{"formula": "P absorbed interstitially just under the (100) surface of Pd", "case": "P areal density 1.6 nm⁻², energetically preferred site between 2.15 and 4.3 Å deep", "xc": "rev-vdW-DF2", "vibrational wavenumber of P in the frozen host (lowest of its three modes) [cm-1]": 392, "second lowest of the three P normal-mode frequencies in a rigid host [cm-1]": 414, "highest of the three P normal-mode frequencies in a rigid host [cm-1]": 414}
{"formula": "Sc-terminated ScSi(010) with subsurface interstitial P", "case": "c shortest, b longest, 1.7 P atoms per nm², ground-state site at depth from 2.15 to 4.3 Å", "xc": "rev-vdW-DF2", "vibrational wavenumber of P in the frozen host (lowest of its three modes) [cm-1]": 330, "second lowest of the three P normal-mode frequencies in a rigid host [cm-1]": 338, "highest of the three P normal-mode frequencies in a rigid host [cm-1]": 381}